First-principles data

At the r2SCAN+rVV10 level, Bi2MgO4 (R-3m) shows an enthalpy of formation of -1.45 eV/atom.